Calculated properties

At the r2SCAN meta-GGA level, the (0001) surface of AlSc2 (P63/mmc) (terminated by a half layer of Sc, with ScAl beneath) shows a vertical relaxation of surface scandium (negative towards the centre of the slab) of -0.13 Å.
At the r2SCAN meta-GGA level, the (01-12) surface of W2Ba3O9 (R-3c) (O-terminated, with BaO beneath) shows a vertical relaxation of surface oxygen (negative towards the centre of the slab) of -0.02 Å.
According to r2SCAN meta-GGA, the (102) surface of InRuEr2 (P4/mmm) (Er-terminated, with RuIn beneath) has a vertical relaxation of surface erbium (negative towards the centre of the slab) of 0.24 Å.
According to r2SCAN meta-GGA, the (11-20) surface of 14H-SiC (SiC-terminated, with SiC beneath) has a vertical relaxation of surface silicon (negative towards the centre of the slab) of -0.24 Å and a vertical relaxation of surface carbon (negative towards the centre of the slab) of -0.02 Å.
According to r2SCAN meta-GGA, the (010) surface of Nb2Pd3S8 (Pbam) (ending in S over Pd and S) has a vertical relaxation of surface sulfur (negative towards the centre of the slab) of -0.01 Å.
According to r2SCAN meta-GGA, the (110) surface of Rh2Ca5 (C2/c) (Ca-terminated, with Rh beneath) has a vertical relaxation of surface calcium (negative towards the centre of the slab) of -0.46 Å.
According to r2SCAN meta-GGA, the (001) surface of V3CaSb4 (Fmmm) (Ca-terminated, with 2 Sb beneath) has a vertical relaxation of surface calcium (negative towards the centre of the slab) of -0.12 Å.
At the r2SCAN meta-GGA level, the (111) surface of V3Te (Pm-3n) (terminated by a half layer of V, with Te beneath) shows a vertical relaxation of surface vanadium (negative towards the centre of the slab) of -0.23 Å.
According to r2SCAN meta-GGA, the (10-14) surface of nitratine (NaNO3) (R-3c) (O-terminated, with NaNO beneath) has a vertical relaxation of surface oxygen (negative towards the centre of the slab) of -0.03 Å.
According to r2SCAN meta-GGA, the (20-21) surface of NiAs-type NiBi (P63/mmc) (ending in half a plane of Ni over Bi) has a vertical relaxation of surface nickel (negative towards the centre of the slab) of -2.60 Å.
At the r2SCAN meta-GGA level, the (100) surface of RuYB2 (Pnma) (Y-terminated, with 2 B beneath) shows a vertical relaxation of surface yttrium (negative towards the centre of the slab) of -0.05 Å.
According to r²SCAN+U+rVV10, the (001) surface of MoO5P (P4/n) (O-terminated, with Mo and 4 O beneath) has a vertical relaxation of surface oxygen (negative towards the centre of the slab) of 0.10 Å.
According to r2SCAN meta-GGA, the (111) surface of Ba3TaO6 (C2/m) (ending in O over O, O and Ba) has a vertical relaxation of surface oxygen (negative towards the centre of the slab) of -0.49 Å.
At the r2SCAN meta-GGA level, the (101) surface of Fe7Si (I4/mmm) (ending in half a plane of Si over Fe) shows a vertical relaxation of surface silicon (negative towards the centre of the slab) of -0.24 Å.
At the r²SCAN+rVV10 level, the (110) surface of GaCsTe2 (C2/c) (terminated by 2 Te, with Ga beneath) shows a vertical relaxation of surface tellurium (negative towards the centre of the slab) of 0.07 Å.
At the r2SCAN meta-GGA level, the (110) surface of CsN3O4 (Pca21) (NO-terminated, with O, a half layer of N4O2 and Cs beneath) shows a vertical relaxation of surface oxygen (negative towards the centre of the slab) of -0.20 Å and a vertical relaxation of surface nitrogen (negative towards the centre of the slab) of -0.46 Å.